PdTiGe (P31m) by DFT (PBEsol) => unit cell dimension a 6.553 Å, c-axis lattice parameter 3.688 Å